DFT results

- reaction (CH3)2NNH2* → N(CH3)2* + NH2* on Ru(0001) precovered with 1.3 dmpd per nm², 1.59 nm² cell, dmpd: 2,4-dimethylpentadienyl: RPBE//rev-vdW-DF2 (remark: any barrier to entering the layer is left out) E_a,app (from the gas-phase reactant) 0.33 eV